Calculated properties

Task: estimate the PET-OMAD-S (machine-learned potential) result for Sr2Hg4CdAl [R-3m].
Answer: elastic constant C44 6.04 GPa

Q: What does MACE-MPA-0 (machine-learned potential) give for Sc2InN3 [P-3m1, no. 164]?
A: The elastic constant C44 is 89.22 GPa.

Q: What does DFT (LDA) give for Al2NP [P3m1, no. 156]?
A: The elastic constant C44 is 50.16 GPa, the Poisson's ratio (Hill average) is 0.295, the Vickers hardness (empirical estimate) is 8.749 GPa, the longitudinal speed of sound in a polycrystal is 8.434 km/s, the transverse speed of sound in a polycrystal is 4.551 km/s and the elastic Debye temperature is 617.6 K.

Q: What does PET-MAD-S 1.6 (machine-learned potential) give for Al4PbCaTe8 [P422, no. 89]?
A: The elastic constant C44 is 14.76 GPa and the Poisson's ratio (Hill average) is 0.294.